Simulation summary

When an H atom (neighbours Zn at 1.66 Å (which has 3 O), Zn at 1.67 Å (3 O); nearest O at 2.72 and 2.85 Å) at an O vacancy holding one H (charge 0; as H on metal; the missing O was bonded to 4 Zn; nearest metals Zn at 1.9 Å, Zn at 2.1 Å, Zn at 2.1 Å, Zn at 2.7 Å and Zn at 3.3 Å) in amorphous ternary oxide containing indium and zinc in a mole ratio of 1 to 3 is calculated with HSE06 on r2SCAN geometries (remark: not checked against measurements; a learned potential made the glass; the structure isn't a minimum in HSE06; it may ionize in a larger cell; this form is never the stable one in HSE06), the ¹H isotropic hyperfine parameter a is 6.0 MHz, the ¹H A-tensor principal value (smallest by absolute value) is 5.2 MHz, the intermediate-magnitude principal value of the ¹H hyperfine tensor is 5.5 MHz and the principal value of A(¹H) with the largest magnitude is 7.3 MHz.